Calculated properties

α-Al2O3 (No. 167), F(O)-F(O) complex, charge -1, spin 1/2, about C1 symmetry, nucleus: Al with 1 F at 1.89 Å and 2 O at 1.89 to 1.93 Å, with the most spin by r²SCAN on HSE06 geometries (remark: this charge is never the stable one) -> quadrupole coupling eQVzz/h of ²⁷Al 13.3 MHz, net spin on the atom (in its Voronoi cell) 0.244 electrons
palladium cluster containing 5 atoms, supported on rhodium(111), adsorption only, no surface reaction by PBEsol (remark: the same calculation in r2SCAN+rVV10 missed its lab check) -> energy of the heaped or upright form less the flat-lying form 1.06 eV
hafnium oxide HfO2 (No. 29), Zr(Hf)-C(O) complex, charge +1, at a 4-fold site of O, C1 symmetry, local vibrational mode: the only one, mainly a stretch of O-C by HSE06 at r²SCAN's lattice (remark: its lab check passed, but had no case like this) -> harmonic wavenumber 1007 cm-1
monolayer of WS2, one impact of a neutral 25 eV H atom, incident along the normal, on a line that passes 0.49 Å from S at the top and 1.42 Å from W 1.6 Å below the top, slab at 0 K, depths below the host's highest atom, negative above it by r²SCAN molecular dynamics (remark: the pseudopotentials make the closest collision's repulsion too low; one trajectory, not a mean) -> kinetic energy of the slab (at 0.1 fs) 0.00 eV, kinetic energy of the slab (at 1 fs) 0.00 eV, kinetic energy of the slab (at 2 fs) 0.00 eV, kinetic energy of the slab (at 2.9 fs) 0.00 eV, kinetic energy of the slab (at 4.1 fs) 0.55 eV, kinetic energy of the slab (at 5.2 fs) 1.11 eV
aqueous cleavage of the Ge-Ge bond of Ge(OH)2-Ge on an edge of a ten-atom cage cut from germanium and capped with H, as on a (100) face (a cluster model of germanium) by water, pure water, 3 explicit water molecules added, direct reaction, no adduct formed by LC-ωPBE-D3(BJ)/SMD//B3LYP-D4 (remark: this method missed its lab check) -> Gibbs energy of the reactant complex relative to the separated reactants (25 °C) 7.2 kJ/mol, Gibbs energy of the intermediate relative to the separated reactants (with the bond broken and a new group on the center, 25 °C) 144.4 kJ/mol, Gibbs energy of the second transition state relative to the separated reactants (H transfer, 25 °C) 138.4 kJ/mol, Gibbs energy of the product complex relative to the separated reactants (25 °C) 28.5 kJ/mol
non-crystalline InGaZnO4, reaction In-O + HBr → In-Br + H-O of one molecule with one In-O bond, for cleavage of one typical In–O bond of length 2.2 Å, In center bound to 5 O, departing O bound to 2 Zn and 2 In, angles at O of 103°, 104° and 105° to the bond by PBE0-D3(BJ) on r²SCAN+rVV10 geometries (remark: a learned potential made the glass; the molecule falls apart with no barrier) -> calculated gap of the cell at Γ (in the product) 3.10 eV
amorphous In-Ga oxide (In:Ga = 2:1), Ga atom (bonded to 4 O; 3.50 Å from the defect) at an O vacancy holding two H (charge +2; as one H on metal and a hydroxyl; the missing O was bonded to 2 In and 2 Ga; nearest metals Ga at 1.9 Å, In at 2.2 Å, In at 2.3 Å, Ga at 3.3 Å and Ga at 3.5 Å) by LAK on r²SCAN geometries (remark: such values missed their lab check; a learned potential made the glass) -> quadrupole coupling C_Q of ⁷¹Ga -13.1 MHz
F-43m GaP containing 3.9×10²⁰ cm⁻³ of C_P defects (1.56% of P sites), neutral dopants in a periodic supercell, undoped r2SCAN lattice parameters by r²SCAN (remark: not checked against measurements) -> mean linear lattice strain if the cell were freed -0.251 %, linear lattice strain per dopant density -6.51 Å³, calculated change in the band gap from the dopants' lattice strain alone -0.013 eV
3C-SiC(001)-2×1 with the rest of the surface covered by H, reaction H(g) + Cl* → HCl(g) (abstraction by a radical) at a surface Si atom, neighbouring Si capped by H, 1.52 nm² simulation cell by rev-vdW-DF2//r²SCAN+rVV10 (remark: r2SCAN+rVV10 missed its lab check on barriers) -> activation barrier (from the adsorbed state) 0.25 eV, transition-state energy (relative to the separated reactants) 0.18 eV, reverse barrier (from the adsorbed products) 0.56 eV, overall barrier (largest rise from any state to a later one, desorption included) 0.25 eV
Cr impurity at the bcc-Mo Σ11(113)[1-10] STGB, area per solute atom of 0.99 nm² by RPBE (remark: the same calculation in r2SCAN missed its lab check) -> segregation energy from a substitutional site in bulk Mo (negative if bound) (most stable site) -0.71 eV
amorphous SiO2 surface with 4.1 OH groups per square nanometer, reaction O-H* + SiI4 → O-SiI3* + HI (first ligand exchange), 1.45 nm² supercell by RPBE//r²SCAN+rVV10 (remark: not checked against measurements; one patch of a glass that a learned potential made) -> adsorption energy before reaction (negative if bound) 0.56 eV, reaction energy (from the separated reactants to the separated products) 0.16 eV, reaction energy (from the separated reactants to the separated products, at the best site found) -0.04 eV, reaction energy (from the separated reactants to the adsorbed products, before desorption) 0.31 eV, desorption energy of the gaseous product -0.15 eV
cubic ZnS, H(i) center, charge +1, C3v symmetry, local vibrational mode: the highest of 4 found about its light atoms, mainly a stretch of S-H by PBEsol at r²SCAN's lattice -> harmonic wavenumber (64-site cell, one k-point) 2513 cm-1
one added water molecule, intact or split into two hydroxyls, in amorphous In-Zn oxide (In:Zn = 1:3) by r²SCAN (remark: a learned potential made the glass; not checked against measurements, and a related check on crystals missed; the sites that gave a value needn't be typical) -> standard deviation over sites beside voids of the energy as two hydroxyls less that as the whole molecule 0.13 eV
hafnium zirconium oxide HfZrO4 (No. 7), Ti(Hf)-Mg(Hf) complex, polar orthorhombic phase, Hf and Zr in alternate (001) planes, charge -1, spin 1/2, about C1 symmetry, nucleus: Hf with 7 O at 2.02 to 2.28 Å, 2.28 Å from the atom with the most spin by r²SCAN on HSE06 geometries (remark: this charge is never the stable one; the isotropic part lacks core polarization) -> isotropic ¹⁷⁷Hf hyperfine coupling a -15.1 MHz, axial ¹⁷⁷Hf hyperfine coupling b (A∥ = a + 2b) -0.73 MHz
elementary step SiH4* → SiH3* + H* on TaSi2(10-12) (Si termination) with N(CH3)2 pre-adsorbed at 3.9 per nm², surface cell area 1.53 nm² by harmonic transition-state theory on optB88-vdW//rev-vdW-DF2 (remark: the same calculation in rev-vdW-DF2 missed its lab check on clean surfaces' barriers; the layer rearranges into a higher form than its reference, and a lower one may exist) -> log10 of the forward rate constant in s⁻¹ (200 °C) 12.8, log10 of the forward rate constant in s⁻¹ (300 °C) 12.9, log10 of the forward rate constant in s⁻¹ (400 °C) 13.0, log10 of the reaction probability per collision from the gas (300 °C, if the layer doesn't block it) -2.8
short-circuited RuO2(101)/AlN(0001)/RuO2(101) capacitor with a wurtzite film and O-terminated electrodes, 8 cation planes thick, rutile RuO2 strained to fit the film, single domain, polarized from bottom to top, with one N vacancy in the outermost layer at the bottom interface, one per 50 Å², neutral cell by r²SCAN+rVV10 (remark: not checked against measurements; an electrode reconstructed; the defect may be spread over several sites) -> distance from the emptied site to the nearest Ru (after relaxation) 2.04 Å, distance from the emptied site to the nearest O (after relaxation) 2.14 Å, distance from the emptied site to the nearest N (after relaxation) 2.51 Å
ZrSiO4 (I41/amd), F on O's site next to a vacancy of Si, charge 0, spin 1/2, about Cs symmetry, nucleus: Si with 4 O at 1.62 to 1.63 Å, 3.38 Å from the atom with the most spin by r²SCAN on HSE06 geometries (remark: the isotropic part lacks core polarization) -> isotropic ²⁹Si hyperfine coupling a 0.28 MHz, axial ²⁹Si hyperfine coupling b (A∥ = a + 2b) -0.38 MHz
aqueous conversion of [CeF2(OH)(H2O)4]⁺ (capped trigonal prismatic, singlet) to [CeF2(OH)(H2O)5]⁺ (dodecahedral, singlet), stoichiometry completed with H₂O(l) by ωB97M-V/SMD//B3LYP-D4 with 12 explicit outer waters and a learned potential's vibrations (remark: not checked against measurements; unsure by about 10 kJ/mol) -> standard Gibbs energy change at 25 °C 15.0 kJ/mol
first transition state in the aqueous cleavage of the Si-O bond of SiF-O at a corner of the cube Si8O12, whose other corners bear H (a cluster model of SiO2) by HF with H3O⁺, 3 further explicit waters, etchant at 1 mol/L, its parts already together, associative path; at this point: Si-F forms and H transfer by B3LYP-D4/C-PCM -> Si-O distance (bond to the leaving group) 1.620 Å, magnitude of the imaginary frequency 252 cm-1, Si-F distance (forming bond) 2.106 Å, angle between the forming bond and the bond to the leaving group 82 degrees
amorphous Ga-Zn oxide (Ga:Zn = 1:2), Ga atom (bonded to 4 O; 3.93 Å from the defect) at an O vacancy (charge +2; the missing O was bonded to 1 Ga and 2 Zn; nearest metals Zn at 2.0 Å, Ga at 2.0 Å, Zn at 2.2 Å, Ga at 3.2 Å and Zn at 3.2 Å) by HSE06 on r²SCAN geometries (remark: such values missed their lab check; a learned potential made the glass; includes a lasting rearrangement of the glass; the sign means little, as η is near 1) -> quadrupole coupling C_Q of ⁷¹Ga 9.9 MHz
an As vacancy near the interface of HfO2 on GaAs(110), 5.0 Å into the GaAs from interface 1, the upper (110) face of GaAs against HfO2, at a site bonded to 4 Ga by HSE06 (remark: one site in one model; the defect moves or rebonds away from this site; this method missed its lab check; includes rebonding) -> mass-weighted displacement ΔQ between the charge states (-1/-3) 22.4 amu^½ Å
amorphous Ga-Zn oxide (Ga:Zn = 2:1), O atom (bonded to 3 Ga; 3.32 Å from the defect) at interstitial H (charge -1; as H on metal; nearest metals Ga at 1.5 Å, Ga at 3.3 Å, Zn at 3.3 Å, Ga at 3.3 Å and Ga at 3.4 Å) by r²SCAN (remark: such values missed their lab check; a learned potential made the glass; usually not the lowest form at this charge; includes a lasting rearrangement of the glass) -> quadrupole coupling C_Q of ¹⁷O 5.06 MHz, field-gradient asymmetry η 0.55
non-crystalline HfAl2O5, reaction Hf-O + H2 → Hf-H + H-O of one molecule with one Hf-O bond, for a single typical 2.11 Å bond, target Hf 7-fold coordinated by O, leaving O attached to 2 Al and 1 Hf at 100° and 101° to the bond by transition-state theory on r²SCAN+rVV10 (remark: not checked against measurements; a learned potential made the glass; other bonds change too; the search is unsure in glasses with a metal; the attacked bond doesn't fully break; no tunnelling or back reaction) -> log10 of the rate constant in s⁻¹ (once the molecule is beside the bond, 400 °C) 0.3, log10 of the rate per bond in s⁻¹ (in equilibrium with the gas at 1 bar, 400 °C) -13.8, log10 of the rate constant in s⁻¹ (once the molecule is beside the bond, 900 °C) 5.4, log10 of the rate per bond in s⁻¹ (in equilibrium with the gas at 1 bar, 900 °C) -5.4
La-doped cubic SrTiO3 (Pm-3m) with 6.25% of the Sr sites substituted (1.0×10²¹ cm⁻³), periodic charge-neutral doping, pristine r2SCAN lattice constants, SOC not included by TASK on r²SCAN geometries (remark: not checked against measurements; forms that distort the whole host were lower) -> number of free electrons per dopant 1
Ta (Im-3m), Li migration by the vacancy mechanism, on Ta's site, paired with a vacancy of Ta by RPBE on r²SCAN geometries (remark: not checked against measurements) -> migration barrier (in all three dimensions) 0.80 eV, top of the highest hop in which the guest moves (above the lowest guest-vacancy pair) 0.38 eV, solute-vacancy binding energy (positive if they attract) 0.25 eV
Ti-alloyed polar Pca2₁ Hf0.5Zr0.5O2 with Ti on 12.5% of cation sites, (001)-oriented film at 0% epitaxial strain, biaxial, one Hf14Zr14Ti4O64 special quasirandom structure, uniform switching in which polar layers become spacers and vice versa by PBEsol (remark: the same calculation in r2SCAN+rVV10 missed its lab check; real films switch at far lower fields) -> intrinsic coercive field from the path's steepest slope (forward) 11.7 MV/cm, intrinsic coercive field from the path's steepest slope (backward) 10.5 MV/cm
adsorbate-free Ru(0001), band of the skeletal bend at N bonded to two C and two Ru (mixed with the rock of CH3 bonded to N; the higher in wavenumber of 2 such; one mode per cell) at the reacting site before the step SiMe3* → SiMe2* + Me* (earlier: SiMe3(NMe2) dissociates at its bond to NMe2), cell area 1.0 nm² by r²SCAN+rVV10 (remark: not checked against measurements) -> infrared intensity (per cell, field normal to the surface) 0.0 km/mol
orthorhombic (Pca2_1) Hf0.5Zr0.5O2(001) ferroelectric capacitor with Ti-terminated TiN(111) electrodes at zero bias, 8 cation planes thick, ordered alloy, rock-salt TiN strained to fit the film, abrupt single-domain model, polarization counted from cubic fluorite, with Ta in place of the metal of the electrode's first plane at its top interface, at the top electrode by PBEsol on r²SCAN+rVV10 geometries (remark: the same calculation in r2SCAN+rVV10 missed its lab check; includes any change in the interface's bonding) -> change in the electron barrier on polarization switching (pointing away from the electrode minus toward it) -0.29 eV
Ga+Gd co-substituted rocksalt AlN (cation-site fractions: 8.33% Ga, 8.33% Gd), unstressed, disorder represented by a single Al40Ga4Gd4N48 quasirandom cell by LDA (remark: the same calculation in r2SCAN+rVV10 missed its lab check) -> energy relative to the wurtzite phase 317.1 meV per formula unit
reaction SiCl4* → SiCl3* + Cl* on Si-terminated MnP-type RhSi(011) (axes b < a < c) precovered with 10.1 F per nm², surface cell area 1.58 nm² by optB88-vdW//rev-vdW-DF2 (remark: the same calculation in rev-vdW-DF2 missed its lab check on clean surfaces' barriers; the surface itself rearranges; the layer rearranges into a lower form than its reference; the layer has a lower arrangement that the search missed; the saddle has no imaginary mode on a rigid slab; counts from the reactant's rearranged layer; the top may be too high, as its layer is in a higher form than the reactant's; may include a further rebuilding of the surface; the saddle is mainly another motion than the bond's breaking) -> activation barrier from the adsorbed reactant 2.06 eV
amorphous In-Ga-Zn oxide (In:Ga:Zn = 1:2:1), O atom (neighbours Ga at 1.85 Å (which has 5 O), Zn at 1.93 Å (5 O), In at 2.06 Å (6 O)), defect-free, quenched sample 8, 1 eV broadening, energy scale calibrated to ZnO's measured peak by r²SCAN with half a core hole (remark: such values missed their lab check; a learned potential made the glass) -> onset of the O K-edge absorption (where the cross-section reaches 0.25 Mb) 532.31 eV, centroid of the O K-edge absorption (over 528 to 548 eV) 538.78 eV, peak energy of the O K-edge absorption (1st of 2 peaks) 536.5 eV, peak energy of the O K-edge absorption (2nd of 2 peaks) 545.4 eV
rutile SnO2, S(O) center, defect charge q = 0, n_def = 1 × 10^20 cm^-3, orientation-averaged by HSE06 (partly with r²SCAN force constants) + T-matrix and Boltzmann transport (remark: the same calculation in r2SCAN missed its lab check) -> reduction of the lattice thermal conductivity at 300 K 23 %, added thermal resistivity at 300 K 6.2 m K/kW